Compound	System	Functional	Remark	Result
C2H2 adsorbed on Mo/Si-terminated tetragonal MoSi2(110)	-	r²SCAN+rVV10//rev-vdW-DF2	the same calculation in rev-vdW-DF2 missed its lab check	adsorption energy (negative if bound) -3.34 eV; formation energy (against CH4(g) and H2(g)) 1.57 eV
Ir(EtCp)(cod) adsorbed on Al/Ir-terminated IrAl(110)	cod: 1,5-cyclooctadiene	r²SCAN+rVV10//rev-vdW-DF2	the same calculation in rev-vdW-DF2 missed its lab check	adsorption energy (negative if bound) -1.15 eV; formation energy (against Ir(s), CH4(g) and H2(g)) 16.12 eV
SiCl₄ adsorbate on the clean (110) face of rutile-structured GeO₂	coverage 0.93 per nm², intact	RPBE-D3//r²SCAN+rVV10	not checked against measurements; depends on the slab's thickness; at best metastable, as a reacted form is lower in r2SCAN+rVV10	adsorption energy (negative if bound) -0.50 eV
CH₃OH on the (110) surface of molybdenum	-	rev-vdW-DF2	this method missed its lab check	adsorption energy (negative if bound) -0.84 eV; formation energy (against CH4(g), H2O(g) and H2(g)) 0.33 eV
ZrCl₄ on hydroxylated β-phase Ga₂O₃(010), 5.8 terminal and 5.8 bridging OH per nm²	coverage 0.73 per nm², intact	rev-vdW-DF2//r²SCAN+rVV10	not checked against measurements; partly dissociated, with a bond stretched by over 18%; at best metastable, as a reacted form is lower in r2SCAN+rVV10	adsorption energy (negative if bound) -2.01 eV
BuOH adsorbed on TiN(111), with a full layer of O in the places of the next N, and H on one O in three	coverage 1.08 per nm², intact	vdW-DF2	not checked against measurements; an idealized termination	adsorption energy (negative if bound) -0.80 eV
SiCl₃N(CH₃)₂* on Si-terminated Mo₃Si(110)	-	rev-vdW-DF2	this method missed its lab check; an adsorbed state has a lower form, perhaps behind a barrier	adsorption energy (negative if bound) -0.80 eV; formation energy (against CH4(g), NH3(g), SiH4(g), HCl(g) and H2(g)) -1.89 eV
CoCp(CO)2 adsorbed on α-cristobalite SiO2(101) with 4.9 single silanols per nm²	coverage 0.61 per nm², intact	rev-vdW-DF2//r²SCAN+rVV10	the same calculation in r2SCAN+rVV10 missed its lab check	adsorption energy (negative if bound) -0.73 eV
SiCl4 adsorbed on a free monolayer of WSe2	coverage 0.66 per nm², intact	ωB97M-V//r²SCAN+rVV10	not checked against measurements	adsorption energy (negative if bound) -0.48 eV
CH₃NH₂* on Al-terminated RuAl(100)	-	optB88-vdW//rev-vdW-DF2	the same calculation in rev-vdW-DF2 missed its lab check; the program warned about an electronic state	adsorption energy (negative if bound) -1.14 eV; formation energy (against CH4(g), NH3(g) and H2(g)) -0.11 eV
SiMe4 adsorbed on bare Ru(0001)	coverage 0.99 per nm², intact	vdW-DF2	the same calculation in r2SCAN+rVV10 missed its lab check	adsorption energy (negative if bound) -0.38 eV
adsorbed [Rh(acac)(CO)₂] on the (111) surface of rhodium	acac: acetylacetonate	optB88-vdW//rev-vdW-DF2	the same calculation in rev-vdW-DF2 missed its lab check	adsorption energy (negative if bound) -3.27 eV; formation energy (against Rh(s), CH4(g), H2O(g) and H2(g)) 6.08 eV
TiCl₄ on the bare MgO(100) surface	coverage 0.71 per nm², intact	RPA+rSE@PBEsol//r²SCAN+rVV10	not checked against measurements; a bond of the surface opens	adsorption energy (negative if bound) -2.26 eV
Hf(NEtMe)4 adsorbed on bare cubic TaN(100), distorted	coverage 0.65 per nm², intact	r²SCAN+rVV10	this method missed its lab check; the thin slab distorts; the surface is metastable, as it has a lower form	adsorption energy (negative if bound) -3.95 eV
NH₃ adsorbed on hydroxylated monoclinic HfO₂(1̄11), with 2.3 terminal OH, 2.3 bridging OH and 2.3 H₂O per nm²	coverage 0.76 per nm², intact	rev-vdW-DF2//r²SCAN+rVV10	not checked against measurements	adsorption energy (negative if bound) -1.05 eV
SiBrCl₃* on Si-terminated TiSi(210) (cell axes b < c < a)	-	rev-vdW-DF2	this method missed its lab check	adsorption energy (negative if bound) -0.67 eV; formation energy (against HCl(g), SiH4(g), HBr(g) and H2(g)) -3.78 eV
AlMe2Cl adsorbed on bare hexagonal La2O3(0001)	coverage 0.83 per nm², intact	RPA@PBEsol//r²SCAN+rVV10	not checked against measurements; counts from the monomer, though the vapour can be largely dimers	adsorption energy (negative if bound) -2.63 eV
SiCl₂ adsorbed on δ-Ni₂Si(100) (b < a < c setting) with Ni termination	-	rev-vdW-DF2	this method missed its lab check	adsorption energy (negative if bound) -2.70 eV; formation energy (against HCl(g), SiH4(g) and H2(g)) -2.90 eV
cyclo[CH(SiCl3)CHCHCHCH] adsorbed on Si-terminated ZrSi2(021) (axes c < a < b)	-	r²SCAN+rVV10//rev-vdW-DF2	the same calculation in rev-vdW-DF2 missed its lab check	adsorption energy (negative if bound) -1.68 eV; formation energy (against HCl(g), SiH4(g), CH4(g) and H2(g)) 2.40 eV
SiMe3(NHSiMe3) adsorbed on Si(111), with one H on each top Si atom	coverage 0.87 per nm², intact	ωB97M-V//r²SCAN+rVV10	not checked against measurements	adsorption energy (negative if bound) -0.51 eV
TMCS/W(110) adsorption system with a bare substrate surface	coverage 0.88 per nm², intact	vdW-DF2	the same calculation in r2SCAN+rVV10 missed its lab check; at best metastable, as a reacted form is lower in r2SCAN+rVV10	adsorption energy (negative if bound) -0.44 eV
adsorbed AlH(CH₃)Br on Al/Sc-terminated Al₃Sc(111)	-	rev-vdW-DF2	this method missed its lab check; some starts fell apart, so it may be short-lived	adsorption energy (negative if bound) -1.80 eV; formation energy (against Al(s), HBr(g), CH4(g) and H2(g)) -1.81 eV
Si-terminated C49-TiSi₂(021) slab (cell edges a < c < b) with adsorbed SiH₃I	-	RPBE//rev-vdW-DF2	the same calculation in rev-vdW-DF2 missed its lab check; some starts fell apart, so it may be short-lived	adsorption energy (negative if bound) 0.36 eV; formation energy (against SiH4(g), HI(g) and H2(g)) -0.25 eV
Mo(CO)₆ on the bare copper (111) surface	coverage 1.14 per nm², intact	r²SCAN+rVV10	this method missed its lab check; at best metastable, as a reacted form is lower in r2SCAN+rVV10	adsorption energy (negative if bound) -0.46 eV